First-principles data

Ga for Ge in plane 4 (site 3, with 1 Ge and 3 Si as neighbours) at a contact of amorphous Ti0.50(Si,Ge)0.50 on Si0.5Ge0.5, sample 4 | DFT-r2SCAN | V_doped − V_undoped -2.17 Å³ | energy left over after taking out the dopant atom 0.0012 eV | magnitude of the residual volume change ΔV_res after dopant removal 0.94 Å³
germanium jump along Si⁰→Si³⁺→O in Si(110)/SiO2 interface model D (entry 12: Si-Si distance 2.36 Å, Si-O-Si angle 127°) | r2SCAN (VASP, relaxed, arrangements: 3) | reaction energy of the hop 3.84 eV
Si(SiH3)2 insertion into H3Si-OSiH3 | CCSD(T) (PySCF, jul-cc-pV(D+d)Z) | barrier to insertion -30.75 kJ mol⁻¹
Σ11(113) boundary of iridium with B solute in interstice 1 | r2SCAN (our DFT code, on a learned potential's structure) | area-specific resistance 0.422 fΩ m²
Σ = 7 (123) copper grain boundary containing a vacancy at its most confined site and a substitutional oxygen solute at its most spacious site | LDA (CP2K, on a learned potential's structure) | area-specific resistance 0.716 fΩ m²
silicon contacted by amorphous Ti0.50Si0.50 (wide sample 3) with Al in place of Si at site 3 of plane 3 (4 neighboring Si atoms) | HSE06+SOC | impurity segregation energy from the bulk -1.34 eV | change in n-type Schottky barrier height 0.186 eV
second variant of the Σ13(510) copper grain boundary with the atoms at the roomy site and the tight site removed | DFT-r2SCAN | energy of segregation per defect -1.07 eV | boundary energy γ 1.165 J/m^2 | excess volume per unit grain boundary area 0.273 Å | area-specific resistance 0.143 fΩ m²
(10-13) ruthenium grain boundary in its second structural form | LDA (CP2K, unrelaxed, basis: double-ζ polarised, f shell: True, mesh ang: 28, transmission mesh ang: 260) | area-specific resistance 0.512 fΩ m²